DFT results

Formula; Symmetry; System; Functional; Remark; Result
the aqueous oxidation of the Si-Si bond of SiH2(OH)-SiH2F (a cluster model of silicon) by peracetic acid; -; 3 further explicit waters, etchant at 1 mol/L, multistep oxidation; B3LYP-D4/C-PCM; this method missed its lab check; Gibbs energy change at 25 °C on going from the structure at the foot of the ωB97M-V barrier to the one at its top 49.1 kJ/mol
amorphous InGaZnO4 of low density (5.53 g/cm³); -; Ga atom (bonded to 4 O at 1.79 to 1.89 Å), defect-free, quenched sample 6; LAK on r2SCAN geometries; "such values missed their lab check; a learned potential made the glass"; ⁷¹Ga quadrupole coupling constant (C_Q) -20.3 MHz
a-Al2O3 functionalized with OH at 7.2 groups/nm²; -; "Cl atom (bonded to Si; Cl-Si 2.06 Å; one of 2 alike) of intact adsorbed SiCl4, surface concentration Γ = 0.90 nm⁻²"; PBEsol ΔSCF on r2SCAN+rVV10 geometries; "its lab check passed, but had no case like this; one small patch, and a learned potential made the glass; the surface is metastable, as it has a lower form; a bond of the surface opens"; Cl 2p3/2 binding energy (referenced to the vacuum level of the adsorbate-free surface, calibrated to one measured line) 204.55 eV
gaseous SiMe2(NC4H8); -; name: dimethyl(pyrrolidino)silicon; ωB97M-V without VV10//ωB97X-D3(BJ); -; dipole moment 1.15 D
AlMe2(OiPr) adsorbed on amorphous SiO2 with 4.1 OH per nm²; -; 0.69 intact molecules per nm²; r2SCAN+rVV10; "one small patch, and a learned potential made the glass; the surface is metastable, as it has a lower form; at best metastable, as a reacted form is lower in r2SCAN+rVV10"; "q_ads (Bader, net) 0.05 e; vacuum-level change caused by the adsorbate -0.70 eV"
La-substituted polar orthorhombic Hf0.5Zr0.5O2 with La on 6.25% of cation sites and 1.56% of the O sites vacant to compensate it; -; (001) thin film, in-plane biaxial strain -3%, one Hf15Zr15La2O63 quasirandom supercell, homogeneous ferroelectric switching along the Pbcm path in which O²⁻ penetrates the cation planes; LDA; "the same calculation in r2SCAN+rVV10 missed its lab check; real films switch at far lower fields"; "intrinsic switching field from the maximum slope of the energy path, forward 20.6 MV/cm; homogeneous-switching coercive field from the path's steepest slope, backward 18.1 MV/cm"
SiCl3N(CH3)2 adsorbed on Si-terminated ZrSi2(021) (axes c < a < b); -; -; detailed balance with unit sticking on rev-vdW-DF2; this method missed its lab check on binding energies; "log₁₀ of the desorption rate coefficient in s⁻¹ at 200 °C 10.9; log₁₀ of the desorption rate coefficient in s⁻¹ at 300 °C 12.0; log₁₀ of the desorption rate coefficient in s⁻¹ at 400 °C 12.7"
bare (110)-oriented molybdenum surface; -; ordered monolayer of the thiol C18H38S (R-SH → RS* + ½ H2, R = octadecyl), packing density 3.58 molecules/nm², 1 per supercell; r2SCAN+rVV10 on rev-vdW-DF2 geometries; not checked against measurements; "grafting energy per molecule from the vapour onto the ungrafted surface (favourable when negative) -4.17 eV; substrate work function before coating 4.76 eV"
bare (111)-oriented iridium surface; -; "Cl atom (in CH3Cl2Si; bonded to Si) of reacted SiMeCl3 (split into CH3Cl2Si (on Ir) and Cl (on Ir)), surface concentration Γ = 0.98 nm⁻²"; RPBE ΔSCF on r2SCAN+rVV10 geometries; "its lab check passed, but had no case like this; other products may be lower"; binding energy Eb of the chlorine 2p3/2 level with respect to the Fermi energy after calibration to one experimental line 198.76 eV
gaseous HfF2(NH3); -; name: amminedifluorohafnium; ωB97M-V without VV10//ωB97X-D3(BJ); the spin-orbit correction may lower a closed shell slightly too much; dipole moment 6.22 D
bare Ru(0001); -; reaction Ru(C6H6)(chd) → Ru(chd)* + C6H6* (Ru(C6H6)(chd) = (benzene)(1,3-cyclohexadiene)ruthenium), 1.01 nm² cell; rev-vdW-DF2//r2SCAN+rVV10; "r2SCAN+rVV10 missed its lab check on barriers; a higher saddle may lie on the way; crowded by its periodic images; the saddle covers only part of the step"; transition-state energy relative to the separated reactants -2.56 eV
wurtzite ZnO; P63mc; vacancy on O's site, neutral, 1e20 defects/cm³; PBEsol (partly with r2SCAN force constants) + T-matrix and Boltzmann transport; "the same calculation in r2SCAN missed its lab check; a lower structure may have been missed; this charge state may not be the stable one"; "phonon thermal conductivity normal to the c-axis at 300 K 31.3 W/mK; c-axis lattice thermal conductivity κL at 300 K 34.6 W/mK"
CF2O adsorbate on Rh(211); -; -; r2SCAN+rVV10//rev-vdW-DF2; "the same calculation in rev-vdW-DF2 missed its lab check on binding energies; some starts fell apart, so it may be short-lived; the slab's lower magnetic state isn't used"; "Gibbs free energy change on adsorption (harmonic) at 200 °C and 10 Pa 0.12 eV; Gibbs free energy change on adsorption (harmonic) at 300 °C and 10 Pa 0.38 eV; Gibbs free energy change on adsorption (harmonic) at 400 °C and 10 Pa 0.64 eV"
Y-substituted polar orthorhombic ZrO2 with Y on 6.25% of cation sites and 1.56% of the O sites vacant to compensate it; -; (001) film, +1% biaxial strain, Zr30Y2O63 SQS cell, single domain, axis 1 = long axis, axis 3 ∥ P (fluorite reference); LDA; not checked against measurements; effective d33 of a film clamped by its substrate, along the film normal -5.32 pm/V
zirconium monosilicide; Cmcm; V_ZrV_Si; RPBE; the same calculation in r2SCAN missed its lab check on diffusion in compounds; effective formation energy at 300 °C and exact stoichiometry 3.60 eV
tungsten aluminum boride MAB phase; -; -; PBEsol + Boltzmann transport; the same calculation in r2SCAN missed its lab check; "phonon-limited electrical resistivity along a at 373 K 15.5 μΩ cm; ρb(373 K), phonon-limited 71.6 μΩ cm; phonon-limited electrical resistivity along c at 373 K 26.5 μΩ cm; direction-averaged phonon-limited resistivity at 373 K 25.8 μΩ cm"
gaseous CFCl⁺; -; doublet, cation of: chlorofluoromethylene; ωB97X-D3(BJ); -; ZPE 0.186 eV
wurtzite-structure Ga0.75Sc0.25N with 16.7% of its cation sites occupied by Y; -; stress-free, Ga28Sc12Y8N48 SQS supercell, one configuration, monodomain; r2SCAN+rVV10; not checked against measurements; "piezoelectric tensor element e33 2.30 C m⁻²; piezoelectric tensor element e31 -0.62 C m⁻²; piezoelectric tensor element e15 -0.29 C m⁻²; substrate-clamped piezoelectric coefficient (e31,f) -2.10 C m⁻²"
F/Si(100) at a coverage of 10.2 nm⁻² (substrate initially bare with p(2×2) buckled dimers); -; recoil ejection of F from the surface, topmost F, bonded to 1 surface Si atom, initial velocity along the outward normal, 1.18 nm² supercell, T = 0 K; PBEsol on r2SCAN geometries; the same calculation in r2SCAN missed its lab check on differences between elements' cohesive energies; unrelaxed removal energy of neutral F (all atoms fixed) 6.07 eV
SrTiO3 crystallized in a perovskite lattice; -; (110) film clamped to the lattice of SrRuO3, space group Cc, pseudocubic axes a ≤ b; r2SCAN+rVV10; "not checked against measurements; functionals disagree on how polar it is; its symmetry isn't settled; omits the quantum motion that keeps real SrTiO3 non-polar"; "polar displacement parallel to a averaged over titanium sites 0.033 Å; average polar displacement of Ti along b 0.033 Å; average Ti polar off-centering along c 0.057 Å"
gas-phase dissociation SnH2Me⁺ → SnH2 + CH3⁺; -; -; ωB97M-V//ωB97X-D3(BJ); not checked against measurements; E_diss at 0 K 4.40 eV
atomic F adsorbed on fluorinated rutile SnO2(110), with 4.7 terminal F and 4.7 bridging F per nm²; -; at an adsorbate coverage of 0.78 per square nanometre; ωB97M-V//r2SCAN+rVV10; "not checked against measurements; depends on the slab's thickness"; "E_ads (negative for stable adsorption) -0.11 eV; adsorption energy referenced to half a gas-phase F2 molecule 0.70 eV"
gas-phase reaction AlH(CH3)F → AlF + CH4; -; -; rev-vdW-DF2//PBE0-D3(BJ); not checked against measurements; molar reaction enthalpy at 298 K 40.6 kJ/mol
HI* + Cl* → HCl* + I* on Cu(111); -; -; r2SCAN+rVV10//rev-vdW-DF2; "the same calculation in rev-vdW-DF2 missed its lab check; no saddle, as the path falls straight to the products; the top lies below the separated reactants or products"; maximum energy along the proposed reaction path, relative to the separately adsorbed reactants -0.10 eV
Pca2₁ HfO2 with 18.8% Sn on the cation sites; -; stress-free, one Hf26Sn6O64 SQS, homogeneous ferroelectric reversal along the tetragonal-mediated path; LDA; "not checked against measurements; the tetragonal structure is distorted"; "energy barrier to polarisation reversal, ΔEb 65.5 meV per formula unit; relative energy of the reversed state (initial state = 0, dopants not redistributed) 1.1 meV per formula unit; switched charge density along c divided by two (Ps) 52.3 μC cm⁻²"
otherwise H-covered diamond(111); -; "reaction CH3* → CH2* + H* (decomposition of an adsorbed fragment; the group's H moves to a surface C atom that is two bonds from its site) at two neighbouring top atoms (C-CH3 and bare C), periodic cell with a 0.88 nm² cross section"; transition-state theory on r2SCAN+rVV10; this method missed its lab check on barriers; "lg(k/s⁻¹) for passage through the transition state at 700 °C 7.2; lg(k/s⁻¹) for passage through the transition state at 900 °C 8.2; lg(k/s⁻¹) for passage through the transition state at 1100 °C 8.9"
clean monoclinic ZrO2(-111) slab; -; O atom (bonded to C, and to Zr of the surface) of intact adsorbed HCOOH, surface concentration Γ = 0.75 nm⁻²; r2SCAN+rVV10; at best metastable, as a reacted form is lower; "O–C bond length 1.33 Å; r(O_ads–Zr_surf) 2.09 Å; z − z(top heavy atom of the adsorbate-free surface) 0.8 Å"
Si(111) surface with all other surface sites capped by H; -; reaction Cl* + H* → HCl(g) (recombinative desorption) at two neighbouring top atoms (Ge-Cl and Ge-H), 1.15 nm² slab cell; rev-vdW-DF2//r2SCAN+rVV10; "r2SCAN+rVV10 missed its lab check on barriers; a state with two lone dangling bonds may have a lower, spin-polarized form; the saddle may be that of another motion"; "E_act 1.91 eV; reverse reaction barrier relative to the adsorbed product state 0.03 eV; maximum uphill energy along the full pathway through desorption, from any state to any later one 2.40 eV"
one Sb atom on free-standing monolayer 1H-MoSe2 with one Se vacancy in the upper face; -; where it lands from above; r2SCAN+rVV10; this method missed its lab check; vertical displacement from the sheet midplane, upward positive 2.01 Å
W (110), bare; -; "reaction Mo(CO)6 → Mo(CO)5* + CO* at a full inhibitor layer of butylphosphonic acid (bound by BuPO3H2 → PC4H10O3* + ½ H2; 5.4 per nm²), less one molecule per cell,, cell footprint 1.48 nm², gas pressure set to 10 Pa"; transition-state theory on rev-vdW-DF2//r2SCAN+rVV10; "not checked against measurements; a higher saddle may lie on the way; from a constrained structure, not a true saddle; the inhibitors move aside, over an unknown barrier; the reference layer relaxed to a lower form; with estimated vibrations"; log10(k/s⁻¹) from the adsorbed state at 250 °C -16.8
GaAs; F-43m; Mg on Ga's site at the Ga core of the perfect 60° dislocation, Burgers vector 1/2⟨110⟩, line along ⟨110⟩, glide plane (111), core structure: glide set, with a 5/7 ring and a single period, one defect per 16.0 Å of line; r²SCAN; "this method missed its lab check in Si; includes the potential of a charged line, which depends on the cell"; defect–dislocation binding energy for q = -1, positive for attraction 0.68 eV
lanthanum cobalt silicide LaCoSi3; I4mm; r²SCAN geometry; r2SCAN+SOC; -; "ballistic conductance per unit area across the (001) plane 0.372 ×10¹⁵ S/m²; ballistic conductance per unit area across the (100) plane 0.414 ×10¹⁵ S/m²; ballistic conductance per unit area across the (110) plane 0.430 ×10¹⁵ S/m²; ballistic conductance per unit area across the (101) plane 0.422 ×10¹⁵ S/m²; ballistic conductance per unit area across the (111) plane 0.428 ×10¹⁵ S/m²"